First-principles data

Compound & Space group & System & Method & Remark & Result \\
\hline
zinc monoxide (ZnO) & - & complex formed by a gallium-on-zinc substitution and a nitrogen-on-oxygen substitution (GaZn–NO), charge 0, atom: O with 1 Ga at 1.90 Å and 3 Zn at 2.00 to 2.03 Å, 1.9 Å from the defect & r2SCAN ΔSCF & such values missed their lab check & core-level O 1s binding-energy shift (relative to the perfect crystal) 0.45 eV; initial-state part of the O 1s shift (relative to the perfect crystal) 0.45 eV; final-state (screening) part of the O 1s shift (relative to the perfect crystal) 0.00 eV \\
Ru(0001) (clean surface) & - & reaction [C4H7O]* + Ru(PhEt)(Et-chd) → [C4H7O]Ru(PhEt)* + Et-chd (Ru(PhEt)(Et-chd) = (1-ethyl-1,4-cyclohexadiene)(ethylbenzene)ruthenium) at a full inhibitor layer of butanal (bound by butanal → C4H7O* + ½ H2; 3.8 per nm²), 1.57 nm² supercell & rev-vdW-DF2//r2SCAN+rVV10 & not checked against measurements; from a constrained structure, not a true saddle & transition-state energy (relative to the separated reactants) 1.60 eV; activation barrier (from the adsorbed state) 2.38 eV \\
bond-breaking step that turns adsorbed CH₃CHCH₂ into adsorbed CH₂CHCH₂ plus hydrogen adatom on Al/Rh-terminated RhAl(110) & - & - & r2SCAN+rVV10//rev-vdW-DF2 & not checked against measurements & reaction energy (each species adsorbed separately) -0.17 eV \\
freestanding 1T-SnS₂ monolayer with one Ni adatom & - & - & HSE & such sites, shapes and spins missed their lab check & height of the Ni atom above the sheet's outer atomic plane (charge +1) 0.27 Å; Bader charge of the Ni atom (charge +1) 0.52 e; net spin moment (charge 0) 0.0 μB; distance from the Ni atom to its nearest neighbour, S (charge 0) 2.18 Å; height of the Ni atom above the sheet's outer atomic plane (charge 0) 0.18 Å; Bader charge of the Ni atom (charge 0) 0.26 e \\
an extra Rh atom in hydrogenated amorphous silicon nitride (SiN:H) with 20% H & - & charge 0, mean over cells' lowest sites & DD-PBE0 on r2SCAN geometries & not checked against measurements; the glass is a bond-switching model; the glass settled further in some cells; the guest binds to a flaw of the glass in some cells & solution energy (against a free Rh atom) -3.02 eV \\
AlHMe2 adsorbed on amorphous HfO2 with 6.7 OH per nm² & - & molecular adsorption, coverage 0.84 nm⁻² & HSE06-D3//r2SCAN+rVV10 & not checked against measurements; one small patch, and a learned potential made the glass; counts from the monomer, though the vapour can be largely dimers & adsorption energy (negative if bound) -2.30 eV \\
gallium monoarsenide (GaAs) & - & complex formed by an oxygen-on-arsenic substitution and a silicon-on-gallium substitution (OAs–SiGa), charge +2, atom: Si with 1 O at 1.63 Å and 3 As at 2.40 to 2.48 Å, part of the defect & PBEsol ΔSCF on r2SCAN geometries & such values missed their lab check; one k-point can split like atoms by about 0.3 eV; the frozen core may make Si's shifts 10 to 20% too large; less sure, as charge may have moved towards the hole & core-level Si 2p binding-energy shift (relative to Si on Ga's site at charge +1) 0.48 eV \\
low quartz (silicon(IV) oxide) & - & arsenic-on-oxygen substitution (AsO), M_tot = 1 μ_B at q = 0, M_tot = 0 μ_B at q = -1 & r²SCAN & a lower state was found; such energies were too low in their lab check & vertical emission energy if radiative (electron capture at charge 0) 1.38 eV; vertical photoionization energy (electron release from charge -1) 3.28 eV; vertical emission energy if radiative (hole capture at charge -1) 3.32 eV; vertical photoionization energy (hole release from charge 0) 5.23 eV \\
TiN & Fm-3m & Si on N's site at the coherent twin boundary through the cations on (111) & RPBE on r2SCAN geometries & not checked against measurements & segregation energy (on the site nearest the fault plane, negative if bound) -0.658 eV \\
ZrSi2 & Cmcm & - & r2SCAN+SOC + Boltzmann transport & the same calculation in r2SCAN missed its lab check & phonon-limited resistivity at 373 K (along a) 19.4 μΩ cm; phonon-limited resistivity at 373 K (along b) 45.4 μΩ cm; phonon-limited resistivity at 373 K (along c) 16.2 μΩ cm; phonon-limited resistivity at 373 K (averaged over directions) 22.1 μΩ cm \\
gas-phase dissociative ionization e⁻ + HfCl3(NEtMe) → HfCl2(NEtMe)⁺ (rearranged) + Cl + 2 e⁻ & - & - & ωB97M-V//ωB97X-D3(BJ) & not checked against measurements & thermochemical threshold energy at 0 K 11.76 eV \\
wz-AlN:Zn,Ti with 8.33% Zn and 8.33% Ti as percentages of all cation sites & - & (0001) film, εxx = εyy = 0%, single SQS cell (Al₄₀Zn₄Ti₄N₄₈) & r2SCAN+rVV10 & this method missed its lab check & optical permittivity perpendicular to c 4.70; optical permittivity along c 5.10 \\